Simulation summary

Task: estimate the r2SCAN+rVV10 result for one Ne atom on free-standing monolayer 1H-WS2 with a vacancy of one W and three of its S neighbours (cut from the upper face) (at the transition state for passing through) (remark: the defect has reconstructed, with an atom moved to another site).
Answer: ω_max of the guest (harmonic, fixed sheet) 330 cm-1 and ω_harm of the guest (2nd highest mode, fixed sheet) 232 cm-1

Q: What does r2SCAN+rVV10 give for one N atom on free-standing monolayer 1H-MoS2 with O in place of one S of the upper face (at the transition state for passing through)?
A: The ω_max of the guest (harmonic, fixed sheet) is 793 cm-1, the ω_harm of the guest (2nd highest mode, fixed sheet) is 634 cm-1 and the 3rd highest harmonic vibrational frequency of the guest (sheet fixed) is 440 cm-1.

Q: What does r2SCAN+rVV10 give for one HF molecule on free-standing monolayer h-BN with a 16-atom hole (four rings, fused as in pyrene) whose 10 rim atoms each carry one H (the relaxed defect's two sides differ, and one is called the upper, at the transition state for passing through) (remark: within the noise)?
A: The harmonic wavenumber of guest mode 4 in descending order of frequency (sheet held fixed) is 56 cm-1, the harmonic wavenumber of guest mode 5 in descending order of frequency (sheet held fixed) is 27 cm-1 and the imag. freq. along the path (fixed sheet) is 83 cm-1.

Q: What does r2SCAN+rVV10 give for a single Cl atom on pristine freestanding graphene (at the transition state for passing through) (remark: bonds of the sheet break open)?
A: The ω_max of the guest (harmonic, fixed sheet) is 557 cm-1 and the ω_harm of the guest (2nd highest mode, fixed sheet) is 283 cm-1.

Task: estimate the r2SCAN+rVV10 result for one Se atom on free-standing graphene with a divacancy whose 4 rim atoms each carry one H (at the transition state for passing through) (remark: within the noise).
Answer: 3rd highest harmonic vibrational frequency of the guest (sheet fixed) 16 cm-1

Q: What does r2SCAN+rVV10 give for one Cl atom on a free-standing trigonal-prismatic (1H) MoS2 monolayer with one missing S in each face at the closest possible spacing (at the transition state for passing through) (remark: bonds of the sheet break open; within the noise)?
A: The harmonic vibrational frequency of the guest, 3rd highest, sheet atoms fixed, negative = imaginary is -95 cm-1.